the transition state for diffusion of N into the Al/Ru-terminated RuAl(110) surface, 1.3 N atoms/nm², between its most stable site on the surface and that up to 2.15 Å deep | rev-vdW-DF2 | lower frequency of the two N modes orthogonal to the reaction coordinate in a rigid host: 442 cm⁻¹ | N vib. freq. (fixed host, higher of 2 modes ⊥ to path): 781 cm⁻¹
interstitial N in the subsurface of Al-terminated Al₃Ti(110), least strongly bound atom of the N adlayer (10.0 nm⁻², 7 per cell), lowest-energy site at a depth of up to 2.15 Å, other adatoms remaining on the surface | rev-vdW-DF2 (remark: the layer reconstructs the surface, and other reconstructions may be lower; a whole plane shifted sideways, so it may depend on the slab's size; metastable, as a structure with a displaced host atom lies lower) | frequency ν of the softest of the three localized N modes with the host held fixed: 372 cm⁻¹ | intermediate frequency among the three frozen-host vibrational modes of the nitrogen atom: 503 cm⁻¹ | wavenumber ν̃ of the highest of three localised nitrogen vibrations in a static lattice: 687 cm⁻¹